Calculated properties

At the strained cells' levels (r2SCAN, without spin-orbit coupling) level, monoclinic Bi$_{2}$AlSe$_{4}$Br [C2/m] shows a deformation potential constant E$_{1}$ for electrons of 2.3 eV.